First-principles data

DFT-PBE run on monoclinic Sc5AlN6 (space group C2/m, No. 12), (001) in-plane biaxial strain of +2% finished: lattice parameter a = 14.01 angstrom, b = 3.211 angstrom, lattice parameter c = 6.242 angstrom, crystallographic density D_x = 4.083 g/cm^3, mean nearest-neighbor separation = 2.220 angstrom, shortest Al nearest-neighbour distance = 2.184 angstrom
DFT-PBEsol run on Ta2O5 (space group Cmmm), +3% uniaxial strain along [100] finished: directionally averaged hole effective mass (harmonic mean) = 2.248 m_e, ΔE vs. the undeformed cell = 9.847 meV per atom, longitudinal stress in uniaxial tension (+) or compression (−) = 7.714 GPa
MACE-MPA-0 (machine-learned potential) run on orthorhombic CrTiZrN3 (space group Imm2, No. 44), (001) in-plane biaxial strain of +0.5% finished: ΔE vs. the undeformed cell = 0.553 meV per atom, mean in-plane stress (negative in compression) = 1.713 GPa
MACE-MPA-0 (machine-learned potential) run on hexagonal CrTi6C4Al (space group P-6m2, No. 187), (0001) in-plane biaxial strain of -0.5% finished: ΔE vs. the undeformed cell = 0.804 meV per atom, mean in-plane stress (negative in compression) = -2.066 GPa
PET-MAD-S 1.6+D3(BJ) (machine-learned potential) run on rhombohedral Li3BiSe3 (space group R3c, No. 161) finished: second-order elastic constant C44 = 16.36 GPa
rev-vdW-DF2 run on trigonal MoReS3Se (space group P3m1, No. 156), +3% uniaxial deformation along [1-100], cell otherwise fixed finished: density of states N(E) averaged over approximately E_F ± 0.2 eV = 0.492 states/eV per atom
DFT-r2SCAN run on BiVTe4 (space group P-6m2) finished: magnetic moment = 0.18 μB/atom
SevenNet-l3i5+D3(BJ) (machine-learned potential) run on monoclinic ordered Na0.5Li0.5AlO2 (space group C2/m, No. 12), +2.4% [001]/[010] shear strain finished: ΔE vs. the undeformed cell = 1.931 meV per atom, shear stress τ = 2.923 GPa
rev-vdW-DF2 run on trigonal TaMoS2Te2 (space group P3m1, No. 156) finished: mean atomic volume = 22.3 Å³/atom
DFT-PBE run on hexagonal In2CO (space group P-6m2, No. 187) finished: crystallographic density D_x = 6.706 g/cm^3, mean nearest-neighbor separation = 2.261 angstrom, lattice parameter a = 3.917 angstrom, lattice parameter c = 4.802 angstrom, mean distance between the indium site and the 5 closest atoms = 2.317 angstrom
rVV10 run on orthorhombic ordered Sn0.5Ge0.5S (space group Pmn21, No. 31), at 8 gigapascals finished: distance from S to its farthest first-shell neighbor = 2.659 angstrom, volume change = -14.81 %
DFT-PBE run on monoclinic ordered Hf0.5Zr0.5O2 (space group P21/m, No. 11), (001) in-plane biaxial strain of +1% finished: directionally averaged hole effective mass (harmonic mean) = 1.191 m_e